{"formula": "rhombohedral lanthanum gallate", "case": "Ga_La", "xc": "r2SCAN with HSE06 band edges", "zero phonon line (hole capture at charge -2) [eV]": 3.11, "relaxation energy (hole capture at charge -2) [eV]": 1.51, "mean phonon energy (hole capture at charge -2) [meV]": 35, "lower bound on the Huang Rhys factor (hole capture at charge -2)": 42.8, "classical barrier to nonradiative capture (hole capture at charge -2) [eV]": 0.42, "emission peak if radiative (hole capture at charge -2) [eV]": 1.59}
{"formula": "(101) chalcopyrite TlCuS2 surface", "sg": "#122", "case": "top layer half a layer of S, then Tl", "xc": "r²SCAN", "outer atoms move out from slab middle (S) [Å]": -0.15}
{"formula": "W5Mo", "sg": "Cmmm", "case": "(021) surface, ending in half a plane of Mo over W", "xc": "r²SCAN", "tensile surface stress averaged over directions [N/m]": 3.4}
{"formula": "C22H24La2O16", "sg": "#2", "xc": "r2SCAN+rVV10", "energy above hull [meV/atom]": 113, "cohesive energy [eV/atom]": 5.21, "density [g/cm³]": 2.07}
{"formula": "Al4GeO8", "sg": "#12", "case": "V_Ge, optimal growth conditions for forming the defect", "xc": "r2SCAN with HSE06 band edges", "remark": "further charges may be stable", "formation energy with Fermi level at valence band top (charge -4) [eV]": 20.29}
{"formula": "(110) Ag2BeSnTe4 surface", "sg": "#121", "case": "top layer Te, then 2 Ag", "xc": "r2SCAN+rVV10", "work function [eV]": 5.3}
{"formula": "Cu2WO4", "sg": "#2", "case": "Ta_W, Wyck. 2i, x/a = 0.49, y/b = 0.07, z/c = 0.82", "xc": "DD-RSH-CAM", "remark": "further charges may be stable", "transition level above valence band (0/-1) [eV]": 2.21, "transition level below conduction band (0/-1) [eV]": 1.03}
{"formula": "(11-1) Ba3IrO6 surface", "sg": "#12", "case": "top layer O, then BaIrO2, from the bulk band edges", "xc": "r²SCAN", "ionization potential [eV]": 3.8}
{"formula": "(100) YCr2Al20 surface", "sg": "#227", "case": "top layer 4 Al, then Al and, on the other side, top layer 2 Al, then YAl4", "xc": "r²SCAN", "mean surface energy [J/m²]": 1.11, "mean tensile surface stress averaged over directions [N/m]": 2.6}
{"formula": "BaSi2O2N2", "sg": "#60", "xc": "r²SCAN", "energy of formation [eV per atom]": -2.3}
{"formula": "monoclinic zirconia", "case": "V_Zr–Si_Zr center", "xc": "HSE06", "remark": "the host may rearrange around Si_Zr–v_Zr(0)", "metastable transition level above valence band (0/-1) [eV]": 1.80, "metastable transition level below conduction band (0/-1) [eV]": 3.41}
{"formula": "(101) Ti2O(PO4)2 surface", "sg": "#2", "case": "top layer O, then O, P, 2 O, OP and 2 O, from the bulk band edges", "xc": "HSE06", "ionization potential [eV]": 11.5}
{"formula": "PtB2S4O16", "sg": "P-1", "case": "(-111) surface, ending in O (out of BO) over O, B (out of BO) and 4 O", "xc": "r2SCAN+rVV10", "outer atoms move out from slab middle (O) [Å]": -0.54}
{"formula": "Ba3SnP3", "sg": "#14", "case": "C_P, 4e site (0.17, 0.13, 0.43)", "xc": "HSE06", "transition level above valence band (+1/0) [eV]": 0.22, "transition level below conduction band (+1/0) [eV]": 1.16, "transition level above valence band (0/-1) [eV]": 0.38, "transition level below conduction band (0/-1) [eV]": 1.00}
{"formula": "TiW7", "sg": "P4/mmm", "case": "(101) surface, ending in half a plane of TiW over 2 W", "xc": "r²SCAN", "outer atoms move out from slab middle (W) [Å]": -0.32, "outer atoms move out from slab middle (Ti) [Å]": -0.18}
{"formula": "Ca2PtSnO6", "sg": "#14", "case": "Sb_Sn, optimal growth conditions for forming the defect", "xc": "r2SCAN with HSE06 band edges", "formation energy with Fermi level at valence band top (charge +1) [eV]": -1.17, "formation energy with Fermi level at valence band top (charge -1) [eV]": 3.64}